Simulation summary

- reaction Al(CH3)3* → Al(CH3)2* + CH3* on Al/Ni-terminated NiAl(110) precovered with 1.2 iPr-amd per nm², 1.64 nm² cell, iPr-amd: N,N'-diisopropylacetamidinate: r2SCAN+rVV10//rev-vdW-DF2 (remark: the same calculation in rev-vdW-DF2 missed its lab check on clean surfaces' barriers; the saddle has no imaginary mode on a rigid slab; the clean surface's cell may differ in width) ΔETS relative to the clean surface (gas-phase reference for both) 0.29 eV
- monoclinic (P21/c) ZrO2 where Sc occupies 6.25% of the cation sites and F occupies 3.12% of the anion sites, stress-free, one quasi-random Zr30Sc2O62F2 cell: r2SCAN+rVV10 unit-cell angle β 99.3 deg, volume per cation site 35.05 Å³
- MoH2/Mo5Si3(110) (Si-terminated): rev-vdW-DF2 minimum adsorbate–surface Mo–Si distance 2.38 Å, nearest-neighbour distance from adsorbate Mo to surface Mo 2.88 Å, minimum adsorbate–surface H–Mo distance 1.86 Å, d(Mo–H) in the adsorbate 1.96 Å
- the reaction MoBr4(g) + SiH4(g) → Mo(s) + SiBr4(g) + 2 H2(g): ωB97M(2) with measured sublimation enthalpies (remark: the same calculation in ωB97M-V missed its lab check) reaction enthalpy at 298 K -2.85 eV
- cation-deficient rocksalt Al0.75Sc0.25N with 18.8% Zr and 6.25% compensating vacancies on the cation sublattice, stress-free, one quasi-random Al24Sc12Zr9N48 cell: r2SCAN+rVV10 (remark: not checked against measurements) unit-cell edge length a 4.308 Å
- bare Co(0001), reaction Hf(NO3)4 → HfN4O12* (with its ring open), 0.84 nm² cell: rev-vdW-DF2//r2SCAN+rVV10 (remark: r2SCAN+rVV10 missed its lab check on barriers; a lower path may exist; a lower, reacted state exists) Ea from the adsorbed state 0.00 eV
- Pd3Ga7 [Im-3m], r2SCAN structure: LAK ballistic conductance per unit area across the (001) plane 0.446 ×10¹⁵ S/m², ballistic conductance per unit area across the (110) plane 0.409 ×10¹⁵ S/m², ballistic conductance per unit area across the (111) plane 0.420 ×10¹⁵ S/m²
- a parallel bilayer of MoSe2 in AbA BcB stacking, under a vertical pressure of 8 GPa, sites lettered from the bottom, anions in capitals: r2SCAN+rVV10 (remark: not checked against measurements) Δne transferred from the lower to the upper layer 4.82 ×10¹² cm⁻²
- charge-compensated Y/Sc co-doped polar orthorhombic HfO2 (Pca2_1) with Y on 3.12% and Sc on 3.12% of cation sites and vacancies on 1.56% of O sites, stress-free, one quasi-random Hf30YScO63 cell: r2SCAN meta-GGA (remark: not checked against measurements) unit-cell edge length a 5.250 Å, b lattice parameter 5.040 Å, c-axis lattice constant 5.081 Å
- the gas-phase dissociation GeOBr2 → GeBr2 + O: ωB97M-V//ωB97X-D3(BJ) (remark: not checked against measurements) energy required to break the bond at T = 0 K 3.24 eV
- tantalum metal (Ta) [Im-3m], isolated [110] nanowire with a diameter of 0.63 nm, made, 8 atoms per repeat: PBEsol on rescaled r2SCAN geometries (remark: functionals differ widely on its moments; its moments gain little, and may vanish with more k-points) g(EF), electronic density of states per atom at the Fermi level 1.11 states/(eV atom)
- solution-phase equilibrium NO3⁻ + [Ca(H2O)9]²⁺ ⇌ [Ca(NO3)(H2O)6]⁺ + 3 H2O (solvent: water), ligand, in any protonation state: nitrate: LC-ωPBE-D3(BJ)/SMD//B3LYP-D4 with no outer waters (remark: the same calculation in ωB97M-V/SMD missed its lab check; the method's mean absolute error on like measurements is 8.8 log units) log₁₀ K_bind (25 °C) 7.1
- strontium–zirconium neutral-atom pair in isolation, lowest electronic state found, relative to the separate atoms: scalar-relativistic r2SCAN (remark: not checked against measurements; r2SCAN's free Zr atom has a configuration that isn't the lowest in CCSD(T)) interaction energy ΔE_int at 1.8 Å 7.965 eV, interaction energy ΔE_int at 2 Å 3.447 eV, interaction energy ΔE_int at 2.2 Å 1.172 eV, interaction energy ΔE_int at 2.4 Å 0.081 eV, interaction energy ΔE_int at 2.6 Å -0.474 eV
- amorphous InGaZnO4 surface with OH at an areal density of 6.9 nm⁻², surface Zn atom (bonded to 3 O, and to O of the adsorbate; 0.8 Å below the adsorbate-free surface's top heavy atom) beside intact adsorbed MoO2Cl2, coverage 0.86 per nm²: r2SCAN ΔSCF on r2SCAN+rVV10 geometries (remark: its lab check passed, but had no case like this; one small patch, and a learned potential made the glass; the surface is metastable, as it has a lower form; partly dissociated, with a bond stretched by over 18%; its calibration, in a metal, may not carry over; at best metastable, as a reacted form is lower; a bond of the surface opens) Zn 2p3/2 core-electron binding energy (CEBE) from the adsorbate-free substrate's vacuum level on a scale anchored to one measured line 1026.10 eV
- SiH2CH3* → CH3* + SiH2* on Co/Si-terminated CoSi2(110): RPBE//rev-vdW-DF2 forward barrier Ea,fwd, referenced to the adsorbed reactant 1.34 eV
- HfO2/SiO2 dielectric stack on the (001) surface of Si0.75Ge0.25 constrained in plane to the Si lattice constant, O atom (bonded to 2 Si at 1.64 to 1.65 Å with an angle of 167°; 2.5 Å into the amorphous SiO2 from the Si0.75Ge0.25/SiO2 interface at the channel's lower face) in a stack: r2SCAN ΔSCF on HSE06 geometries (remark: atoms' shifts narrowly missed their lab check; one small model of the interface; the alloy is an ordered stand-in) ΔEB(O 1s) relative to the average inside the amorphous SiO2 on the upper channel face 0.22 eV
- bare monoclinic HfO2(-111), surface Hf atom (bonded to 6 O, and to O of the adsorbate; 0.8 Å below the adsorbate-free surface's top heavy atom; one of 2 alike) beside reacted H2O2 (split into HO2 (on Hf) and H (on O)), coverage 0.76 per nm²: r2SCAN ΔSCF on r2SCAN+rVV10 geometries (remark: its lab check passed, but had no case like this; other products may be lower; less sure for a transition metal in a compound) hafnium 4f7/2 core-electron binding energy shift (ΔCEBE) from the same level in the substrate -0.06 eV, Hf 4f7/2 core-level shift excluding final-state screening, relative to the same line of the substrate -0.22 eV, final-state contribution to the Hf 4f7/2 core-level shift relative to the substrate peak 0.16 eV
- amorphous Si3N4 with 4.3 NH2 and 4.3 NH per nm², reaction NH2* + aniline → NHPh* + NH3 (surface group's replacement), 1.16 nm² cell: HSE06-D3(BJ)//r2SCAN+rVV10 (remark: not checked against measurements; a lower path may exist; its edge-sharing tetrahedra may be unusually reactive; one patch of a glass that a learned potential made) Ea (from the adsorbed state) 1.86 eV, transition-state energy relative to the separated reactants 0.88 eV, E(TS) − E(adsorbed products) 1.75 eV, overall energy barrier including desorption (largest rise from any state to a subsequent one) 1.86 eV
- silicon (Si), complex of a Fe interstitial defect and a H interstitial defect (Fe_i–H_i), charge 0, spin 3/2, about Cs symmetry, nucleus: Si with 4 Si at 2.34 to 2.35 Å, 4.83 Å from the atom with the most spin: HSE06 hybrid DFT local spin population from Voronoi analysis 0.025 electrons, s-orbital spin population in the atom's PAW sphere 0.003 electrons, local p-channel spin population (PAW-sphere projection) 0.011 electrons
- gas-phase reaction Mo(MeCp)(CO)(NO) + B(OH)(OSiH3)2 → MoH(OB(OSiH3)2)(MeCp)(CO)(NO), second reactant: a molecular model of boron's hydroxyl; surface modeled: silica: PBE0-D3(BJ)//ωB97X-D3(BJ) (remark: not checked against measurements) ΔHr(T = 298 K) -107.8 kJ/mol
- amorphous In-Ga oxide (In:Ga = 3:1), In atom (neighbours O at 2.12, 2.13, 2.22, 2.27 and 2.44 Å; H at 1.88 Å; nearest metal In at 3.14 Å; 1.88 Å from the defect) at an O vacancy holding one H (charge +1; as H on metal; the missing O was bonded to 4 In; nearest metals In at 2.0 Å, In at 2.4 Å, In at 2.5 Å, In at 2.6 Å and In at 3.2 Å): r2SCAN meta-GGA (remark: not checked against measurements; a learned potential made the glass; without the cell's charged background, about 0.2 eV higher per unit of positive charge; with the core hole its sign may differ) In 1s binding energy shift without final-state effects, relative to the In average in the defect-free film 0.36 eV, initial-state contribution to the In 1s binding energy shift, referenced to the same atom with no defect present 0.09 eV
- amorphous In-Ga-Zn-O (In:Ga:Zn = 4:2:3), O atom (bonded to 2 In, 1 Ga and 1 Zn; 3.30 Å from the defect) at an O vacancy holding one H (charge +1; as H on metal; the missing O was bonded to 3 In; nearest metals In at 2.0 Å, In at 2.2 Å, In at 2.2 Å, Ga at 3.0 Å and Zn at 3.1 Å): r2SCAN meta-GGA (remark: such values missed their lab check; a learned potential made the glass) ¹⁷O C_Q -2.68 MHz, electric field gradient asymmetry parameter 0.56
- reconstructed, F-bearing fluorinated monoclinic ZrO2(-111) surface with 1.5 HF adsorbed per nm², removal of one surface atom as ZrF4(g), 1.33 nm² cell: HSE06//r2SCAN+rVV10 (remark: not checked against measurements; an upper bound) lowest-energy removal cost among the sites examined, any ligands taken off the surface 1.70 eV
- sphalerite-type AlN with B occupying 2.08% of the cation sublattice, stress-free, one quasi-random Al47BN48 cell: HSE06 on r2SCAN+rVV10 geometries (remark: not checked against measurements) E_VBM − E_VBM(wurtzite), aligned at the anions -0.17 eV, shift of the conduction band minimum from its wurtzite-phase value, referenced to the anions -1.29 eV
- cubic diamond (carbon), substitutional Ca atom (Ca_C): r2SCAN with HSE06 band edges (remark: the host's gap may be too narrow) ε(1+/0) − Ev 1.71 eV, Ec − ε(1+/0) 3.59 eV, ε(0/1-) − Ev 2.52 eV, Ec − ε(0/1-) 2.78 eV
- amorphous In-Ga-Zn-O (In:Ga:Zn = 2:2:1), O atom (bonded to 1 In and 2 Ga at 1.84 to 2.14 Å), defect-free, quenched sample 4: r2SCAN with semicore states (remark: such values missed their lab check; a learned potential made the glass) ¹⁷O C_Q 5.56 MHz
- dried a-SiO2 slab with a free OH coverage of 1.4 nm⁻² and strained Si exposed at the surface, Cl atom (in Cl5Si2; bonded to Si; one of 5 alike) of reacted Si2Cl6 (split into Cl5Si2 (on O) and Cl (on Si)), coverage 0.69 per nm²: HSE06 ΔSCF on r2SCAN+rVV10 geometries (remark: not checked against measurements; one small patch, and a learned potential made the glass; the surface is metastable, as it has a lower form; other products may be lower) Cl 2p3/2 CLS vs. Si-bonded Cl in gas-phase Si2Cl6 -0.58 eV
- Ru(0001) (clean surface), reaction Hf(NMe2)4 → C8H23HfN4* + H* (by C-H scission; Hf(NMe2)4 = tetrakis(dimethylamido)hafnium) at a full inhibitor layer of N,N-dimethylaniline (bound by PhNMe2 → C8H10N* + ½ H2; 1.9 per nm²), less one molecule per cell,, 1.57 nm² cell: r2SCAN+rVV10 reacting C–H bond distance at the saddle point 1.49 Å, reacting H–Ru bond distance at the saddle point 1.68 Å, reacting C–Ru bond distance at the saddle point 2.30 Å
- α-GeTe [R3m], Re on Ge's site: HSE06 hybrid DFT (remark: a charge may not be stable; this method missed its lab check) most positive thermodynamically stable charge state 2 e
- alpha-gallia [R-3c], Ta interstitial defect (Ta_i): r2SCAN meta-GGA shortest Ta–O bond length, q = +5 1.86 Å, shortest Ta–O bond length, q = +3 1.90 Å
- dissociation of an isolated AlH(NH2)2 molecule into Al(NH2)2 and H⁻ upon capture of a free electron: ωB97M-V//ωB97X-D3(BJ) (remark: not checked against measurements) reaction threshold energy from thermochemistry at 0 K 3.06 eV
- an adlayer of atomic B on W(110), 1.14 nm² cell: optB88-vdW//rev-vdW-DF2 (remark: lies above a mixture of thinner and denser layers in rev-vdW-DF2) average formation energy per adsorbate with respect to BH3 and H2 gases, 2.6 adsorbates/nm² -1.30 eV, average formation energy per adsorbate with respect to BH3 and H2 gases, 10.5 adsorbates/nm² -1.34 eV, average formation energy per adsorbate with respect to BH3 and H2 gases, 14.1 adsorbates/nm² -1.29 eV, average formation energy per adsorbate with respect to BH3 and H2 gases, 22.0 adsorbates/nm² -1.25 eV